Simulation summary

tetragonal CoLa2O4 (space group I4/mmm) by CHGNet 0.3.0 (machine-learned potential) => VRH shear modulus G 35.25 GPa, VRH Young's modulus 95.32 GPa, c11 166.5 GPa, c12 112.1 GPa, c13 66.37 GPa, c33 154.3 GPa